Computed values

With PBEsol, we obtain for Bi substituting for Mn in MnIn2S2Se2 in Cm (1 in 4) a substitution energy E_sub of 0.87 eV.
With LDA, we obtain for neutral antisite barium on the calcium sublattice (Ba_Ca) in CaSrBa2 in F-43m (32-atom cell) a density of states within about 0.4 eV of the Fermi energy of 1.228 states/eV per atom.
With SCAN+rVV10, we obtain for a neutral missing copper atom (v_Cu) (next to 8 Al and 3 Ru) in Al6Cu2CoRu in P3m1 (40-atom cell) a density of states within about 0.4 eV of the Fermi energy of 0.407 states/eV per atom.
With r2SCAN+D3(BJ), we obtain for an atomically thin sheet of IrHgCl6 in C2 (2 layers) a spin polarisation near the Fermi level of -85.04 % and a maximum site-projected spin moment of 0.567 μ_B.
Calculations on Zn4MgSe5 in I-4 with BEEF-vdW yield an electron band mass of 0.12 m_e.
With HSE06, we obtain for the (10-10) surface of RuCo3 in P-3m1 (8.9 Å film) a theoretical band gap E_g of 0.00 eV.
Calculations on Co3Si(010) in Cmcm (3.7 Å film) with BEEF-vdW yield a density of states within about 0.2 eV of the Fermi energy of 1.355 states/eV per atom, a spin polarisation near the Fermi level of -60.48 % and a maximum site-projected spin moment of 1.830 μ_B.
With PBEsol, we obtain for USeTe in Pnma a density of states within about 0.4 eV of the Fermi energy of 2.081 states/eV per atom, a spin polarisation near the Fermi level of 92.36 % and a maximum site-projected spin moment of 1.919 μ_B.
With r2SCAN+D3(BJ), we obtain for SrAsF in Cmcm a theoretical band gap E_g of 0.00 eV.
Calculations on a (101) film of ScAgAs2 (about 11 Å thick (on the ordered crystal's own axes), with Li for the outermost Ag) with LDA yield a theoretical band gap E_g of 0.00 eV.
Calculations on Pt substituting for Pd in pyrite-type PdN2 in Pa-3 (1 in 16) with HSE06 (remark: doubtful) yield a substitution energy E_sub of 1.15 eV.
With PBEsol, we obtain for cobalt distannide(101) in I4/mcm (4.1 Å film) an E_vac − E_F of 4.47 eV.
With r2SCAN, we obtain for a neutral Ni-on-Cr antisite in Ag2NiCr2Se6 in C2/m (33-atom cell, from the pure elements) a formation energy E_f of 1.34 eV.
Calculations on Ni3ZnAl2 in P4/mmm with MACE-MPA-0 (machine-learned potential) yield a lowest zone-center optical phonon frequency (negative if imaginary) of 124.3 cm⁻¹.
Calculations on SrCa3Hf4Sb8 in R-3m with LDA yield a theoretical band gap E_g of 0.00 eV.
With PET-MAD-S 1.6 (machine-learned potential), we obtain for K2BF6(010) in Cm (10.4 Å film) a specific surface energy of 0.18 J m⁻².
With r2SCAN, we obtain for a nickel atom occupying a zinc lattice site (Ni_Zn) in zinc telluride in P6_422 (1 in 12) an a of 4.296 angstrom, a lattice constant c of 9.618 angstrom, a mean dopant–neighbour distance over the 4 closest atoms of 2.609 angstrom and a relative variation of the volume per atom of -1.099 %.
With EAM (force field), we obtain for the (110) surface of TaMoNiAl in F-43m (10.8 Å film) a specific surface energy of 1.52 J m⁻².
With r2SCAN, we obtain for a (11-20)-oriented film of CaBa4Te5 (about 10 Å thick ({110} on the underlying cubic axes), with Sr for the outermost Ba) a theoretical band gap E_g of 1.94 eV.
With PBEsol, we obtain for K2TeBr4I2(001) in C2/m (12.9 Å film) a specific surface energy of 0.06 J m⁻².
Calculations on CuAg4 in Cmcm with HSE06 (remark: doubtful: it includes the strain energy of another functional's geometry) yield a formation energy per atom of 0.05 eV atom⁻¹.
Calculations on BiAl2SbO8(010) in Cmmm (9.8 Å film) with PBEsol yield an EA of 6.86 eV.
Calculations on TlRbO(110) in C2/m (10.6 Å film) with HISS+SOC yield an EA of 1.12 eV.
Calculations on neutral antisite gallium on the indium sublattice (Ga_In) (site 2 of 2) in Al4GaIn3N8 in P-4 (32-atom cell) with rev-vdW-DF2 yield a theoretical maximum bandgap in the neighbourhood of the Fermi energy of 1.741 eV and a theoretical highest occupied to lowest unoccupied eigenvalue gap of 1.741 eV.